First-principles data

| Crystal | Space group | Method | C_abs/V of a small sphere in water (400–700 nm) [μm²/μm³] | C_abs/V of a small sphere in water (700–1350 nm) [μm²/μm³] |
|---|---|---|---|---|
| Ba₄PtAg₃ | Pmm2, no. 25 | r²SCAN | 28 | 9.7 |
| PaPt₂Al | P6₃/mmc, no. 194 | r²SCAN | 15 | 6.1 |
| Y₄Rh₇Si₆ | Im3̄m, no. 229 | r²SCAN | 13 | 4.9 |
| Ti₃Ag | P4/nmm, no. 129 | r²SCAN | 16 | 4.2 |
| MgBi₂ | C2/m, no. 12 | r²SCAN+rVV10 | 13 | 4.3 |
| Mg₂NiSn₂ | C2/m, no. 12 | r²SCAN | 13 | 6.2 |
| LaIr₂Sn₂ | P2₁/m, no. 11 | r²SCAN | 19 | 5.6 |
| Ca2Pt4Al3Si | P-4m2 | r²SCAN | 24 | 3.7 |